Computed values

Br substituting for N in rock-salt GaN (space group Fm-3m) (1 in 27) was studied in SCAN+rVV10 (remark: doubtful: it includes the strain energy of another functional's geometry), where its energy of substitution equals 5.4 eV.
Within PET-MAD-S 1.6 (machine-learned potential), Te substituting for Se in Pd3Tl2Se2 (space group R-3m) (1 in 8) is found to have an energy of substitution of 0.3 eV.